Compound, Symmetry, Case, experimental value, Theory, Remark, Result
SrOsF6, R-3m, -, -, HSE06, without LO-TO splitting, highest phonon wavenumber at q = 0 (without LO–TO splitting) 652 cm⁻¹
Zn3S2Te, "P63mc, No. 186", -, -, AM05, -, orientationally averaged effective hole mass (harmonic average) 0.305 m_0
Ba2CaCu2Tl2O8, I4/mmm, at 16 GPa, "Ba2CaCu2Tl2O8 (Bi2212 type, I4/mmm) at ambient pressure: a = 3.86, c = 29.39 Å; Ba2CaCu2Tl2O8 (I4/mmm) at ambient pressure: density 7.46 g/cm³", r²SCAN, -, unit-cell parameter a 3.714 Å; unit cell dimension c 28.43 Å; density 8.289 g/cm^3; avg. NN distance rNN 2.063 Å; min. Ca–1NN distance 2.377 Å; maximum first-shell bond length around calcium 2.377 Å
CuNCO, "P21/m, No. 11", "(001)-plane biaxial strain: +1.5%, cell clamped out of plane", -, TASK, -, calculated Eg 3.84 eV
B11 TiAu, P4/nmm, -1.5% biaxial strain in the (110) plane, -, TM, -, DOS near EF (about ±0.2 eV) 0.507 states/eV per atom; avg. Fermi velocity vF 4.034 10⁵ m/s; energy relative to the unstrained structure 9.222 meV atom⁻¹; average of the two in-plane principal stresses (tension taken as positive) -5.657 GPa
Nb3MnFe2, "P4/mmm, No. 123", -, -, optB88-vdW, doubtful, magnetization M 0.31 Bohr magnetons per atom
CuInTe2, "Pm, No. 6", -, -, r2SCAN+D3(BJ), without LO-TO splitting, highest phonon wavenumber at q = 0 (without LO–TO splitting) 198 cm⁻¹
ReW3Se7Te, "P3m1, No. 156", -, -, rVV10, -, mean atomic volume 21.8 Å3/atom
Cs3KAg2As2, "Pm, No. 6", with the lattice vectors of Cs3KAg2P2, -, r²SCAN, doubtful, electron effective mass m* 0.37 m_0
Xe, Im-3m, -, -, LDA, doubtful, orientationally averaged effective hole mass (harmonic average) 1.048 m_0
AgHf2N3, "P-3m1, No. 164", -, -, HSE06, -, mean atomic volume 12.7 Å3/atom
Ni6HfGe4, P-6m2, -, -, r²SCAN, -, unit-cell parameter a 6.745 Å; unit cell dimension c 3.618 Å; density 9.566 g/cm^3; avg. NN distance rNN 2.364 Å
Ba2Pt2Pd2As3, "I-4m2, No. 119", -, -, r²SCAN, -, K0 95 GPa
Au2SnSb, "P4/mmm, No. 123", -, -, MS-PBEl, doubtful: it includes the strain energy of another functional's geometry, configurational energy (R-3m ordering taken as zero) 3.470 meV atom⁻¹
Ca4ZnTe4S, "Immm, No. 71", -, -, PBEsol, -, electron effective mass m* 0.89 m_0
Pb2BeZnSe4, "Pmmm, No. 47", -, -, r²SCAN, -, density 6.915 g/cm^3; avg. NN distance rNN 2.760 Å; unit-cell parameter a 3.981 Å; cell length b 5.684 Å; unit cell dimension c 8.539 Å; avg. NN distance at the Be site (6 neighbors) 2.683 Å